Calculations on a Si vacancy with added 4 H near the interface of nitrided SiO2 on 4H-SiC(11-20) (2.2 Å into the 4H-SiC from interface 1) with HISS (remark: one site in one model; one charge is only metastable; the same calculation in HSE06 missed its lab check) yield a defect level (+2/0) above EV of 4H-SiC of -0.10 eV and a defect level (+1/0) above EV of 4H-SiC of -0.29 eV.